| Crystal | Space group | Case | Functional | Remark | ΔE_sub [eV] |
|---|---|---|---|---|---|
| tetragonal WPt₈ | I4/mmm | silver incorporated on the platinum sublattice (Ag_Pt) (next to 10 Pt and 2 W), 1 in 24 | HSE06 hybrid DFT | - | 0.68 |
| orthorhombic Mg₂NiGa₈ | Cmmm | cadmium incorporated on the gallium sublattice (Cd_Ga) (site 2 of 3), 1 in 24 | r2SCAN+SOC | doubtful: it includes the strain energy of another functional's geometry | 0.13 |
| rhombohedral Mo₃S₄ | R3̄ | boron incorporated on the sulfur sublattice (B_S) (4-fold site), 1 in 16 | optB88-vdW | doubtful: it includes the strain energy of another functional's geometry | 3.34 |
| In4PAs2Sb | I-4 | N substituting for As (site 2 of 2), 1 in 8 | HSE06 hybrid DFT | - | 2.38 |
| copper germanate | - | lithium incorporated on the copper sublattice (Li_Cu) in a sheet, 1 in 6 | r2SCAN meta-GGA | - | -1.84 |
| CaCuBi | P4/nmm | Sb substituting for Bi, 1 in 8 | r2SCAN meta-GGA | - | -0.57 |
| MgCd3S3Se | Pm | P substituting for S (site 3 of 3), 1 in 12 | HSE06 hybrid DFT | doubtful: it includes the strain energy of another functional's geometry | 3.14 |
| NiAs-type aluminium phosphide | - | tin incorporated on the phosphorus sublattice (Sn_P), 1 in 18 | r2SCAN meta-GGA | doubtful | 2.50 |